Simulation summary

Task: estimate the r²SCAN result for Ti₂Mg₃O₅ [I4/mmm] (remark: the magnetic order is undecided).
Answer: highest magnetic moment on any atom 0.15 Bohr magnetons, saturation magnetic polarisation J_s 0.05 T, absolute spin polarisation at the Fermi level 17 % and lowest energy among non-FM spin configurations, referenced to FM 0.0 meV per magnetic atom

Q: What does r²SCAN give for BiPd₂Dy₄Ca [I4/mcm] (remark: 4f moments left out)?
A: The net spin moment is 0.00 Bohr magnetons per atom.

Task: estimate the r²SCAN+rVV10 result for the (010) surface of TaV [Cmmm].
Answer: surface formation energy 2.64 J/m^2

Task: estimate the r²SCAN+rVV10 result for LiIO3 [P63].
Answer: net spin moment 0.00 Bohr magnetons per atom

Q: What does r²SCAN give for orthorhombic RuB₂?
A: The ρ is 7.58 g/cm³, the E_compound − E_competing phases is -14 meV/atom, the E_coh is 6.54 eV/atom and the DOS(E_F) is 0.18 per eV per atom.
Experimentally, RuB2 (Pmmn) has a density of 7.567 g/cm³ (X-ray).

Task: estimate the r²SCAN result for Sn₃Ir₆B₂Sb₂ [P6̄2m].
Answer: net spin moment 0.00 Bohr magnetons per atom

Task: estimate the r²SCANh result for Sc₂CuTlSe₄ [R3m].
Answer: V/N 23.5 Å^3/atom

Q: What does r²SCAN+rVV10 give for ThNF [R-3m]?
A: The ρ is 9.28 g/cm³, the E_compound − E_competing phases is 43 meV/atom and the E_coh is 7.15 eV/atom.